Calculated properties

WTiMo2S8 [Imm2, #44], neutral Mo vacancy, pure-element reservoirs, 24-atom supercell
functional: r2SCAN+D3(BJ)
remark: doubtful: the cell, or its vacuum, may be too small for this result
E_f: 6.5 eV

Ba3Co4Ge4 [I-43m, #217], neutral Co interstitial, pure-element reservoirs, 33-atom supercell
functional: PET-OMat-S (machine-learned potential)
E_f: 2.3 eV

Hf3Ta2NbC6 [P-1, #2], neutral O interstitial, pure-element reservoirs, 24-atom supercell
functional: HSE06
remark: doubtful: it includes the strain energy of another functional's geometry
E_f: 2.1 eV

Ca2Zn7Ga [P-4m2, #115], neutral Ca vacancy, pure-element reservoirs, 30-atom supercell
functional: r2SCAN
E_f: 3.2 eV

Ta5VCN5 [P3m1, #156], neutral vanadium vacancy, pure-element reservoirs, 48-atom supercell
functional: r2SCAN+rVV10
E_f: 4.1 eV

La2Cu3Ga [Fmmm, #69], neutral La antisite on the Cu site (site 1 of 2), pure-element reservoirs, 36-atom supercell
functional: PBEsol
E_f: 0.5 eV

Fe13Si3 [Pm-3m], neutral Fe vacancy (site 2 of 4), 32-atom cell, Fe-rich
functional: SOGGA
remark: doubtful: it includes the strain energy of another functional's geometry
E_f: 2.7 eV

Sr2PdAg [P21/m], neutral Ag vacancy, 32-atom cell, from the pure elements
functional: HSE06
remark: doubtful: it includes the strain energy of another functional's geometry
E_f: 0.5 eV

Hf2PtS6 [P-3m1], neutral Hf vacancy, 36-atom cell, from the pure elements
functional: vdW-DF-cx
remark: doubtful: it includes the strain energy of another functional's geometry
E_f: 8.9 eV

ZrSn3S7Se [P1, #1], neutral S vacancy (site 6 of 7), pure-element reservoirs, 24-atom supercell
functional: rVV10
E_f: 1.4 eV

YRuZn2 [I4/mmm, #139], neutral Y antisite on the Zn site, pure-element reservoirs, 32-atom supercell
functional: WC
remark: doubtful: it includes the strain energy of another functional's geometry
E_f: 1.0 eV

K2B2S7 [P-1, #2], neutral S vacancy (site 2 of 4), pure-element reservoirs, 44-atom supercell
functional: SevenNet-0 (machine-learned potential)
E_f: 0.3 eV